Computed values

r2SCAN+SOC predicts that Hg substituting for Tl (site 1 of 2) in RbTl2InBr4 [P2/m] (1 in 8) (remark: doubtful: it includes the strain energy of another functional's geometry) has a substitution energy of 1.44 eV.
DFT (LDA) gives ruthenium at the molybdenum position (site 2 of 2) in beta′-MoO₃ (site fraction 1/8) (remark: doubtful: it includes the strain energy of another functional's geometry) a substitution energy of 5.48 eV.
TM gives Ga substituting for Si (next to 10 Ni) in CoNi7Si2Ge2 [Pm] (1 in 4) (remark: doubtful: it includes the strain energy of another functional's geometry) a substitution energy of 0.60 eV.
DFT-r2SCAN gives tantalum at the zirconium position in Zr₂Ti₃Ir [R3̄m, no. 166] (site fraction 1/8) a substitution energy of 0.36 eV.
DFT (LDA) predicts that bismuth at the scandium position (15-fold site) in Sc₅Si₃ [P6₃/mcm, no. 193] (site fraction 1/20) (remark: doubtful: it includes the strain energy of another functional's geometry) has a substitution energy of 1.66 eV.
DFT-PBEsol gives Ag substituting for Ge in Ge2N2O [Cm] (1 in 12) (remark: doubtful: it relaxed to a cell whose proportions differ from the given one's by over 8%) a substitution energy of 7.07 eV.
DFT-HSE06 gives palladium at the nickel position in Ni₃Si [Pm3̄m, no. 221] (site fraction 1/24) (remark: doubtful: it includes the strain energy of another functional's geometry) a substitution energy of 0.19 eV.
r2SCAN+D3(BJ) gives arsenic at the tellurium position (site 2 of 2) in Pt₃Se₄Te₂ [R3, no. 146] (site fraction 1/8) a substitution energy of 0.09 eV.
DFT-PBEsol gives manganese at the gold position in Rb₂AuBi [Cmcm, no. 63] (site fraction 1/8) a substitution energy of 1.80 eV.
r2SCAN+SOC predicts that Zn substituting for Pt in PtNi2Cu5 [Pbam] (1 in 4) (remark: doubtful: it includes the strain energy of another functional's geometry) has a substitution energy of -0.17 eV.
SOGGA11 gives Cl substituting for S (site 1 of 2) in Cu2CdSiS3Se [Cm] (1 in 12) (remark: doubtful) a substitution energy of 0.91 eV.
PET-OMat-S (machine-learned potential) gives Al substituting for Ge in Fe13Ge3 [Pm-3m] (1 in 6) a substitution energy of -0.43 eV.